First-principles data

slab model of the monoclinic ZrO$_2$ (001) surface (P21/c, free-standing, 6 cation layers), 2×1 cell, bare, doped with 2 Al for Zr and 1 O vacancy per 54 Å² cell, dopants in the outermost cation layer by PBEsol on r2SCAN+rVV10 geometries (remark: not checked against measurements) → solution energy relative to corundum and monoclinic ZrO$_2$ 0.323 eV per Al, doping-induced change in the vacuum level difference (dopant-side surface minus opposite surface) 0.03 eV
6-cation-layer rutile (P42/mnm) TiO$_2$(110) slab in vacuum, 2×1 cell, bare, doped with 2 Al for Ti and 1 O vacancy per 38 Å² cell, dopants in the middle layers by r2SCAN+rVV10 (remark: not checked against measurements) → solution energy (taking up corundum and giving off rutile TiO2) 0.983 eV per Al, magnitude of the change in the vacuum-level step ΔE$_{vac}$ due to doping 0.34 eV